Computed values

Compound; Space group; Theory; Result
TiAc2BaN4; Cmcm; r2SCAN; "Ba 5p orbital occupancy per atom 5.9; centroid of the occupied Ba 5p PDOS (E_VBM = 0) -12.93 eV; Ac 6d orbital occupancy per atom 1.5; centroid of the occupied Ac 6d PDOS (E_VBM = 0) -1.92 eV; Ac 5f orbital occupancy per atom 0.4; centroid of the occupied Ac 5f PDOS (E_VBM = 0) -1.93 eV"
MnBaF4; I4/mcm; r2SCAN+U; "average QTAIM atomic volume of Ba 23.3 Å3; average QTAIM atomic volume of Mn 12.3 Å3; average QTAIM atomic volume of F 16.1 Å3"
ZnCuSrGe2; I-4m2; r2SCAN; "CIELAB lightness 73; CIELAB red-green coordinate a* 1; CIE b* -5; chroma C* 5"
Mo2UO8; Pban; r2SCAN+U; "conduction-band density-of-states effective mass 8.2 m_0; conduction band effective density of states Nc at 300 K 5.9e+20 per cm³; gap to the next-higher conduction band in the same spin channel 0.00 eV; hole effective mass mp* 2.5 m_0; hole density-of-states effective mass 8.3 m_0; effective valence band density of states (300 K) 6e+20 per cm³"